Computed values

With PBEsol, we obtain for the band of the antisymmetric C-H stretch of CH3 bonded to C (2 modes per cell) at the reacting site after the step O-H* + (O)2Hf(NEtMe)2* → (O)3Hf(NEtMe)* + HNEtMe (earlier: Hf(NEtMe)4 binds at O-H and loses NEtMe as HNEtMe, then the grafted group loses NEtMe as HNEtMe to another O-H) on amorphous SiO2 with 4.1 OH per nm² (1.5 nm² cell) (remark: one small patch, and a learned potential made the glass; the product may have lower forms) an average length of the bonds undergoing the stretching vibration of 1.103 Å. Calculations on the band of the Si-B stretch of BH2 bonded to two Si (one mode per cell) at the reacting site after the step BH3(g) → BH2* + H* (at neighbouring atoms of two dimers in one row (bare Si and bare Si)) on otherwise H-terminated Si(001)-2×1 (supercell cross-section 2.4 nm²) with PBEsol (remark: the product may have lower forms) yield an average length of the bonds undergoing the stretching vibration of 1.917 Å.